Computed values

[DFT-r2SCAN] LaZn2 in #74: mean on site force constant (La) = 70 N/m, mean on site force constant (Zn) = 62 N/m
[DFT-r2SCAN] CaCuGe2O6 in P21/c: mean on site force constant (Ca) = 104 N/m, mean on site force constant (Cu) = 209 N/m, mean on site force constant (Ge) = 535 N/m, mean on site force constant (O) = 252 N/m
[DFT-r2SCAN] F6GeLi2 in #150: mean on site force constant (Li) = 48 N/m, mean on site force constant (Ge) = 624 N/m, mean on site force constant (F) = 161 N/m
[r²SCAN+rVV10] C14H14CdN4S2 in #14: mean on site force constant (Cd) = 105 N/m, mean on site force constant (C) = 799 N/m, mean on site force constant (N) = 612 N/m, mean on site force constant (H) = 227 N/m, mean on site force constant (S) = 224 N/m
[DFT-r2SCAN] Cu3Sn in #194: mean on site force constant (Cu) = 76 N/m, mean on site force constant (Sn) = 126 N/m
[r²SCAN+rVV10] MgSnTe2 in #156: mean on site force constant (Mg) = 74 N/m, mean on site force constant (Sn) = 59 N/m, mean on site force constant (Te) = 76 N/m
[DFT-r2SCAN] BaO7Sn2Zn2 in #139: mean on site force constant (Ba) = 101 N/m, mean on site force constant (Zn) = 137 N/m, mean on site force constant (Sn) = 419 N/m, mean on site force constant (O) = 177 N/m
[DFT-r2SCAN] Na2S5Si2 in #63: mean on site force constant (Na) = 20 N/m, mean on site force constant (Si) = 324 N/m, mean on site force constant (S) = 161 N/m
[DFT-r2SCAN] B2CaO4(II): mean on site force constant (Ca) = 149 N/m, mean on site force constant (B) = 587 N/m, mean on site force constant (O) = 394 N/m
[DFT-r2SCAN] Dy2W3O12 in C2/c: mean on site force constant (Dy) = 205 N/m, mean on site force constant (W) = 933 N/m, mean on site force constant (O) = 275 N/m
[DFT-r2SCAN] F4GaIn in #15: mean on site force constant (In) = 36 N/m, mean on site force constant (Ga) = 342 N/m, mean on site force constant (F) = 117 N/m
[DFT-r2SCAN] Bi3F6N in #57: mean on site force constant (Bi) = 200 N/m, mean on site force constant (N) = 232 N/m, mean on site force constant (F) = 66 N/m
[r²SCAN+rVV10] Br4CsRbZn in #11: mean on site force constant (Cs) = 21 N/m, mean on site force constant (Rb) = 27 N/m, mean on site force constant (Zn) = 117 N/m, mean on site force constant (Br) = 55 N/m
[r²SCAN+U] Mo3O8Zn2 in #186: mean on site force constant (Zn) = 152 N/m, mean on site force constant (Mo) = 581 N/m, mean on site force constant (O) = 243 N/m
[DFT-r2SCAN] Ba5ClO12V3 in #176: mean on site force constant (Ba) = 94 N/m, mean on site force constant (V) = 823 N/m, mean on site force constant (O) = 219 N/m, mean on site force constant (Cl) = 45 N/m
[DFT-r2SCAN] CsCuO2 in #63: mean on site force constant (Cs) = 35 N/m, mean on site force constant (Cu) = 451 N/m, mean on site force constant (O) = 209 N/m
[DFT-r2SCAN] MgO6PtTe in #163: mean on site force constant (Mg) = 103 N/m, mean on site force constant (Pt) = 766 N/m, mean on site force constant (Te) = 704 N/m, mean on site force constant (O) = 259 N/m
[r²SCAN+rVV10] S6Sr3U in #167: mean on site force constant (Sr) = 69 N/m, mean on site force constant (U) = 365 N/m, mean on site force constant (S) = 98 N/m
[DFT-r2SCAN] GdO19Ta7 in #188: mean on site force constant (Gd) = 152 N/m, mean on site force constant (Ta) = 492 N/m, mean on site force constant (O) = 247 N/m
[r²SCAN+rVV10] AgGaGeSe4 in #82: mean on site force constant (Ag) = 54 N/m, mean on site force constant (Ga) = 157 N/m, mean on site force constant (Ge) = 206 N/m, mean on site force constant (Se) = 131 N/m
[DFT-r2SCAN] Ca(BF4)3 in P63/m: mean on site force constant (Ca) = 81 N/m, mean on site force constant (B) = 427 N/m, mean on site force constant (F) = 203 N/m
[DFT-r2SCAN] AuLiS in #70: mean on site force constant (Li) = 28 N/m, mean on site force constant (Au) = 116 N/m, mean on site force constant (S) = 145 N/m
[r²SCAN+U] Mn2VO5 in C2/c: mean on site force constant (Mn) = 203 N/m, mean on site force constant (V) = 764 N/m, mean on site force constant (O) = 216 N/m
[DFT-r2SCAN] Co2PtS4 in #227: mean on site force constant (Co) = 200 N/m, mean on site force constant (Pt) = 159 N/m, mean on site force constant (S) = 184 N/m